First-principles data

[PBEsol] Co3TaSi5 (space group I-4m2, tetragonal): ΔH_f = -0.55 eV atom⁻¹
[MACE-MPA-0 (machine-learned potential)] TaW3S2Se4Te2 (space group P3m1, trigonal), P3m1 chemical order, 8% hetero-pairs (remark: doubtful: it includes the strain energy of another functional's geometry): ΔH_f = -0.53 eV atom⁻¹
[PBEsol] infinite-layer nickelate NiGdO2: ΔH_f = -2.20 eV atom⁻¹
[HSE06] MoCrV8 (space group C2/m, monoclinic) (remark: doubtful: it includes the strain energy of another functional's geometry): ΔH_f = 0.06 eV atom⁻¹